Calculated properties

At the PBEsol level, a neutral sodium vacancy in BiK$_{2}$Na (P6$_{3}$/mmc) (32-atom cell, from the pure elements) shows a formation enthalpy of 1.31 eV.
At the PBEsol level, neutral interstitial boron in AlOSc$_{3}$ (Pm$\bar{3}$m) (40-atom cell, from the pure elements) shows a formation enthalpy of 0.54 eV.
According to LDA, neutral interstitial lithium in As$_{2}$Cs$_{3}$Na$_{3}$ (R$\bar{3}$m) (32-atom cell, from the pure elements) (remark: doubtful: it includes the strain energy of another functional's geometry) has a formation enthalpy of -0.17 eV.
According to optB88-vdW, neutral interstitial carbon in MoNiP$_{2}$Sr (I$\bar{4}$m2) (25-atom cell, from the pure elements) (remark: doubtful: it includes the strain energy of another functional's geometry) has a formation enthalpy of 1.03 eV.
According to PBEsol, a neutral indium vacancy (next to 1 Ga, 7 In and 5 Mg) in GaIn$_{8}$Mg$_{6}$ (R$\bar{3}$) (30-atom cell, from the pure elements) has a formation enthalpy of 0.41 eV.
According to r2SCAN, neutral interstitial magnesium in In$_{8}$Mg$_{4}$Sr (C2/m) (26-atom cell, from the pure elements) has a formation enthalpy of 0.90 eV.
According to SOGGA11, neutral antisite copper on the silver sublattice (site 2 of 3) in Ag$_{6}$Cu (I4/mmm) (35-atom cell, Cu-rich) (remark: doubtful: it includes the strain energy of another functional's geometry) has a formation enthalpy of 0.14 eV.
According to HSE06, a neutral Cu interstitial in Ba3Sr3As4P2 (P-62m) (36-atom cell, from the pure elements) (remark: doubtful: it includes the strain energy of another functional's geometry) has a formation enthalpy of 1.75 eV.
According to rVV10, a neutral S vacancy (site 2 of 2) in TiMo3S2Se6 (P3m1) (48-atom cell, from the pure elements) has a formation enthalpy of 3.42 eV.
According to LDA, neutral interstitial oxygen in As$_{2}$In$_{5}$Sb$_{3}$ (Cm) (30-atom cell, from the pure elements) (remark: doubtful: it includes the strain energy of another functional's geometry) has a formation enthalpy of -1.22 eV.
At the PET-OMat-S (machine-learned potential) level, neutral interstitial carbon in Ce$_{2}$Ga$_{10}$Ni (I4/mmm) (26-atom cell, from the pure elements) shows a formation enthalpy of 2.15 eV.
According to LDA, neutral antisite gallium on the antimony sublattice (next to 2 Al and 2 Ga) in AlGa$_{3}$Sb$_{4}$ (C222$_{1}$) (32-atom cell, from the pure elements) (remark: doubtful: it includes the strain energy of another functional's geometry) has a formation enthalpy of 1.65 eV.
According to HSE06, a neutral Te interstitial in BaTe (Pm-3m) (32-atom cell, Ba-rich) (remark: doubtful: it includes the strain energy of another functional's geometry) has a formation enthalpy of 4.48 eV.
At the BLYP level, a neutral nickel vacancy in F$_{6}$NiPt (R$\bar{3}$) (32-atom cell, from the pure elements) (remark: doubtful: it includes the strain energy of another functional's geometry) shows a formation enthalpy of 4.89 eV.
At the r2SCAN level, neutral antisite aluminum on the palladium sublattice in AlFeHfPd (I$\bar{4}$m2) (32-atom cell, from the pure elements) shows a formation enthalpy of 0.98 eV.
According to r2SCAN, neutral antisite yttrium on the platinum sublattice (12-fold site) in PPt$_{3}$Y (I4mm) (25-atom cell, from the pure elements) has a formation enthalpy of 0.06 eV.
At the PBEsol level, a neutral zinc vacancy (next to 8 Ag and 4 Zn) in Ag$_{4}$Zn$_{3}$ (I4/mmm) (35-atom cell, Zn-rich) (remark: doubtful) shows a formation enthalpy of 0.71 eV.
According to PET-OMAD-S (machine-learned potential), neutral antisite aluminum on the palladium sublattice in AlCuPdZn (P4mm) (32-atom cell, from the pure elements) has a formation enthalpy of 1.40 eV.
According to r2SCAN+D3(BJ)-ATM, a neutral cesium vacancy in As$_{3}$CsMg$_{2}$Zn$_{2}$ (P$\bar{4}$m2) (32-atom cell, from the pure elements) has a formation enthalpy of 3.27 eV.
At the HSE06 level, neutral antisite rhodium on the platinum sublattice in Mg$_{5}$PtRh$_{2}$ (Pbam) (32-atom cell, from the pure elements) (remark: doubtful: it includes the strain energy of another functional's geometry) shows a formation enthalpy of 0.54 eV.
According to PBEsol, a neutral iridium vacancy (next to 2 Co and 10 Ir) in CoIr$_{3}$ (Pmmm) (32-atom cell, Ir-rich) has a formation enthalpy of 2.26 eV.
At the PBEsol level, a neutral zinc vacancy (next to 4 Te) in HgSTe$_{4}$Zn$_{4}$ (Cm) (30-atom cell, from the pure elements) (remark: doubtful) shows a formation enthalpy of 2.12 eV.
At the r2SCAN+D3(BJ)-ATM level, neutral interstitial oxygen in AgAs$_{4}$Cu$_{3}$La$_{2}$ (P$\bar{4}$m2) (30-atom cell, from the pure elements) shows a formation enthalpy of -2.14 eV.
According to r2SCAN, a neutral Al vacancy (next to 6 Ag and 6 Al) in Ag4Al5 (C2/m) (27-atom cell, Ag-rich) has a formation enthalpy of 0.44 eV.